1. tetragonal ordered In2SnSe0.5S0.5 [I-4, No. 82]: DFT-PBEsol Voigt–Reuss–Hill shear modulus 15.85 GPa, Young's modulus (Voigt–Reuss–Hill average) 42.12 GPa, maximum zone-centre vibrational frequency of the computational cell 220.1 cm-1, mixing enthalpy with respect to I-42d In2SnSe and I-42d In2SnS 1.015 meV per atom, Poisson's ratio from the Hill-averaged bulk and shear moduli 0.328, polycrystalline longitudinal sound velocity 3.417 km/s
2. kesterite-type Li2CuPS4: DFT (r2SCAN) electron effective mass 1.26 m_e